{"compound": "FeRh2Ge", "system": "(100) film, about 8 Å thick (on the ordered crystal's own axes), with Ru for the outermost Fe", "method": "r2SCAN meta-GGA", "net magnetic moment [μB per atom]": 0.87}
{"compound": "(010)-oriented orthorhombic barium magnesium tetrafluoride surface", "space_group": "Cmc21, #36", "system": "t_film = 14.6 Å", "method": "DFT (PBEsol)", "electron affinity [eV]": 1.37}